Calculated properties

r2SCAN gives W<sub>2</sub>Tl<sub>3</sub>NaO<sub>8</sub> (space group P-3m1) a magnetic moment per atom of 0.00 μB/atom. PBE gives Li<sub>2</sub>CaGeO<sub>4</sub> (lithium calcium germanate) (space group Pmn2<sub>1</sub>) a magnetic moment per atom of 0.00 μB/atom. r2SCANh predicts that KNaTa2O6 (space group Fm-3m) has a magnetic moment per atom of 0.00 μB/atom. PBE gives Pr2Si4N7 (space group F-43m) (remark: 4f moments left out) a magnetic moment per atom of 0.00 μB/atom. PBEsol gives CoRh (space group P4/nmm) a magnetic moment per atom of 0.00 μB/atom. r2SCANh gives half-Heusler MgNaP a magnetic moment per atom of 0.00 μB/atom. HSE06+D3 predicts that Tl<sub>2</sub>GeBr<sub>6</sub> (space group Fm-3m) has a magnetic moment per atom of 0.00 μB/atom. r2SCAN predicts that La2Mn2O3S2 (space group I4/mmm) has a magnetic moment per atom of 0.00 μB/atom. PBE gives InRhSm<sub>2</sub> (space group Fm-3m) (remark: 4f moments left out) a magnetic moment per atom of 0.00 μB/atom. r2SCAN gives CdNa<sub>2</sub>Cl<sub>4</sub> (space group Pbam) a magnetic moment per atom of 0.00 μB/atom. r2SCAN+rVV10 predicts that NaReO<sub>4</sub> (sodium perrhenate) (space group I4<sub>1</sub>/amd) has a magnetic moment per atom of 0.00 μB/atom. r2SCAN predicts that CaRbAsO<sub>4</sub> (space group Cmcm) has a magnetic moment per atom of 0.00 μB/atom. r2SCAN gives Bi4CuCoO8 (space group P2/c) (remark: the magnetic order is undecided) a magnetic moment per atom of 0.00 μB/atom. r2SCAN gives Al<sub>2</sub>CuNi (space group P4/mmm) a magnetic moment per atom of 0.00 μB/atom. r2SCAN gives Ir<sub>2</sub>LiB<sub>2</sub> (space group I4/mmm) a magnetic moment per atom of 0.00 μB/atom. r2SCAN+U gives Cr<sub>2</sub>Fe<sub>4</sub>Pb<sub>2</sub>O<sub>11</sub> (space group R3) a magnetic moment per atom of 0.00 μB/atom. r2SCAN predicts that Ni<sub>11</sub>Mg (space group P4/mmm) has a magnetic moment per atom of 0.61 μB/atom. r2SCAN predicts that LuPb3 (space group I4/mmm) has a magnetic moment per atom of 0.00 μB/atom. r2SCAN+rVV10 predicts that FeSi2 (space group P4/mmm) has a magnetic moment per atom of 0.05 μB/atom. r2SCAN+D4 gives (P3N3Br6)(Br2) (space group P1) a magnetic moment per atom of 0.00 μB/atom. r2SCAN predicts that RbGaH2 (space group Cmcm) has a magnetic moment per atom of 0.00 μB/atom. r2SCAN+rVV10 predicts that EuLiSb (space group Pnma) has a magnetic moment per atom of 2.33 μB/atom. PBE predicts that CrLiS<sub>2</sub> (space group I4<sub>1</sub>/amd) has a magnetic moment per atom of 0.00 μB/atom. r2SCAN gives Al<sub>3</sub>CuY<sub>3</sub>Ge<sub>2</sub> (space group P-62m) a magnetic moment per atom of 0.00 μB/atom.